{"compound": "Si₂N₂O", "system": "struck N lattice atom, 200-atom sinoite supercell with a > b > c at 0 K, struck atom 3-fold coordinated by Si, momentum along [0.71 -0.33 1], at 32° to the direction of a bonded atom, initial line of flight passing 0.9 Å from the Si atom 1.4 Å ahead", "method": "r²SCAN molecular dynamics", "remark": "this method missed its lab check in oxides", "threshold displacement energy (for any lasting damage) [eV]": 28.4, "threshold displacement energy (for a Frenkel pair, not necessarily of the struck atom) [eV]": 28.4}